PBEsol predicts that a sheet of CdBr2 has an electron affinity χ of 3.84 eV.